[r²SCAN] MgCd3ZnTe5 (Cm), neutral Zn-on-Te antisite (next to 3 Cd and 1 Zn), 30-atom cell, from the pure elements (remark: doubtful): formation energy E_f = 3.60 eV
[r2SCAN+SOC] Hf3RhCu2Al3 (#157), neutral Al(Cu), 54-atom cell: DOS near EF (about ±0.4 eV) = 0.519 states/eV per atom
[HSE] Cu3Sn, (111)-cut slab, about 9 Å thick, with In for the outermost Sn: theoretical E_gap = 0.00 eV
[GW (G0W0@r2SCAN)] chalcopyrite AgGaS2, Mo(Ga), 1 in 10: theoretical energy of the lowest unoccupied state relative to the highest occupied state = 0.506 eV
[PET-OMat-S (machine-learned potential)] Fe4RhPd4 (I4/mmm): ΔHf = -0.03 eV/atom
[optB88-vdW] Ba9Ga4 (#87), (101) slab, 10.4 Å film: work function Φ = 2.32 eV
[rev-vdW-DF2] Ta3PbS6 (#193), Sb(Ta) (site 1 of 2), 1 in 12 (remark: doubtful: it includes the strain energy of another functional's geometry): substitution energy = 4.50 eV
[r2SCAN+rVV10] W2N3 (#194): DOS near EF (about ±0.4 eV) = 0.349 states/eV per atom
[r2SCAN+D3(BJ)] NaC (Immm), (010) surface, 8.1 Å film: VBM depth below vacuum = 5.37 eV
[r²SCAN] CaIrCoSi2 (#119): volume per atom = 15.8 Å^3/atom
[HISS] Ca3ZnAl3Ge2 (#189), (10-10) slab, 12.1 Å film: work function Φ = 2.81 eV
[r²SCAN] MgCu9In2 (C2/m), neutral Cu vacancy (site 1 of 3), 36-atom cell: DOS near EF (about ±0.4 eV) = 0.362 states/eV per atom
[r²SCAN] Li2CrCl4 (#15), K(Li) (6-fold site), 1 in 8 (remark: not the ground state): cell length a = 10.29 Å, b-axis lattice constant = 10.44 Å, lattice parameter c = 7.592 Å, avg. dopant–NN distance (6 neighbors) = 2.935 Å, relative change in volume per atom = 6.176 %
[r²SCAN] ScZrRuCo (#99), (110) slab, 9.0 Å film: magnetization M = 0.17 μB/atom
[r²SCAN] CaGa4 (#139), (100) slab, 10.8 Å film: mean NN distance = 2.689 Å, z_max − z_min of the slab's atomic positions = 8.962 Å, shortest interatomic distance = 2.446 Å
[r²SCAN] TiRh2Al3, (110)-cut slab, about 8 Å thick (on the ordered crystal's own axes), with Co for the outermost Al (remark: doubtful): magnetization M = 0.50 μB/atom
[r2SCAN+rVV10] pyrite-type FeTe2, (001) slab, 12.4 Å film: VBM depth below vacuum = 4.95 eV
[PET-OMat-S (machine-learned potential)] YRhAu2 (#139), neutral Y(Au), 36-atom cell, from the pure elements: formation energy E_f = -0.11 eV
[r²SCAN] Li2RuSnO6 (#34), (100) slab, 7.4 Å film: mean NN distance = 1.894 Å, z_max − z_min of the slab's atomic positions = 7.302 Å, shortest interatomic distance = 1.691 Å
[r²SCAN] TaNb4Ru5 (P4/m): ΔHf = -0.29 eV/atom
[GGA-PBEsol] PdPbF6 (#166), (11-20) slab, 7.3 Å film: electron affinity (EA) = 6.91 eV
[r²SCAN] CdSe (Fm-3m), Lu substituting for Cd, 1 in 16: substitution energy = -3.52 eV
[N12] La3B2N4 (#71), (100) slab, 3.6 Å film: DOS near EF (about ±0.2 eV) = 0.497 states/eV per atom
[HSE] CsLi2BiBr6 (#148), (11-20) slab, 3.5 Å film: electron affinity (EA) = 5.06 eV
[HISS] Ag2CuSnSe4 (#82): DOS near EF (about ±0.4 eV) = 0.473 states/eV per atom
[GGA-PBEsol] ordered InAs0.5Sb0.5 (#129), N(As), 1 in 8: substitution energy = 1.87 eV
[r²SCAN] MgCdZnSe3 (#156), (11-20) slab, 6.2 Å film: VBM depth below vacuum = 6.00 eV
[r²SCAN] Pd6AgBi (P4/mmm), neutral N interstitial, 32-atom cell, from the pure elements: formation energy E_f = 2.31 eV
[GGA-PBEsol] La3Sb (#221): DOS near EF (about ±0.2 eV) = 1.166 states/eV per atom, average band velocity magnitude at EF = 4.148 10⁵ m/s
[HSE] NbW3 (P42/mmc), neutral W vacancy (12-fold site), 32-atom cell: DOS near EF (about ±0.4 eV) = 0.504 states/eV per atom
[AM05] AgSn2GeAs4 (I-42m): DOS near EF (about ±0.4 eV) = 0.348 states/eV per atom
[r2SCAN+rVV10] KCdCO3F (#188), N(O), 1 in 18: substitution energy = 4.42 eV